DFT results

1. TiN (100), bare, HfCl4 adsorbed, 1.16 nm² periodic slab model: transition-state theory on r2SCAN+rVV10 (remark: not checked against measurements) activation energy for molecular desorption from the Arrhenius equation at 250 °C 3.56 eV, base-10 logarithm of the Arrhenius A factor for non-dissociative desorption in s⁻¹ at 250 °C 18.3, log10 of the first-order rate constant for molecular desorption in s⁻¹ at 150 °C -24.1, log10 of the first-order rate constant for molecular desorption in s⁻¹ at 250 °C -16.0, log10 of the first-order rate constant for molecular desorption in s⁻¹ at 350 °C -10.5, log10 of the first-order rate constant for molecular desorption in s⁻¹ at 450 °C -6.6